Calculations on HfNbC [P4/nmm] with r²SCAN yield a mass per unit volume of 10.55 g cm⁻³, a ΔE vs. competing phases of 110 meV per atom, a cohesive energy (E_coh) of 7.43 eV atom⁻¹ and a density of states at the Fermi energy of 0.81 per eV per atom.
With r²SCAN+rVV10, we obtain for Sc3Se [Pnma] a mass per unit volume of 4.10 g cm⁻³, a ΔE vs. competing phases of 20 meV per atom, a cohesive energy (E_coh) of 4.75 eV atom⁻¹ and a density of states at the Fermi energy of 0.27 per eV per atom.